Simulation summary

| compound | space group | method | ΔEf [eV per atom] |
|---|---|---|---|
| GeSi2N4 | #9 | revPBE+D3(BJ) | -0.76 |